Simulation summary

r²SCAN ΔSCF on r²SCAN+rVV10 geometries run on hydroxylated monoclinic HfO2(-111), with 2.3 terminal OH and 2.3 bridging OH per nm², C atom (bonded to 2 H, N and C) of intact adsorbed HNEtMe, coverage 0.76 per nm² (remark: its lab check passed, but had no case like this) finished: C 1s BE (vs. E_vac of the adsorbate-free surface, one-point calibration to experiment) = 290.87 eV
HSE06 ΔSCF on r²SCAN+rVV10 geometries run on α-cristobalite SiO2(101), 4.9 Si-H nm⁻², C atom (in C2H5O2; bonded to 3 H and C) of reacted acetic acid (turned into C2H5O2 (with H from the slab, on Si)), adsorbed at an areal density of 0.61/nm² (remark: its lab check passed, but had no case like this; other products may be lower) finished: C 1s BE (vs. E_vac of the adsorbate-free surface, one-point calibration to experiment) = 290.51 eV